Simulation summary

When Mg4HgTe5 (Imm2) is calculated with PET-MAD-S 1.6+D3(BJ) (machine-learned potential), the lowest optical phonon at the zone centre (negative if imaginary) is 23.18 cm⁻¹.
When trigonal ordered Hf0.5Ti0.5S2 (P-3m1) is calculated with optB88-vdW, the mean electron effective mass is 0.78 m_e.
When CsYSn2O6 (I-42m) is calculated with DFT-PBEsol (remark: doubtful), the hole mass (harmonic mean over directions) is 2.018 m_e.
We ran DFT-PBE on Li2BiAsF12 (P-1) (+1% uniaxial strain along [001]) and found that its volume is 14 Å³/atom.
When monoclinic BaPbZr2O6 (Pm) is calculated with DFT (LDA), the formation energy is -3.3 eV/atom.
We ran PBE+SOC on trigonal In2NP (P3m1) and found that its volume is 21 Å³/atom.
When tetragonal Fe4Co5Ni (P4/mmm) is calculated with EAM (force field), the elastic constant C44 is 125.8 GPa and the Poisson's ratio (Hill average) is 0.350.
When Ta2Ru2PtCo3 (C2/m) is calculated with MACE-MPA-0 (machine-learned potential), the volume is 14 Å³/atom.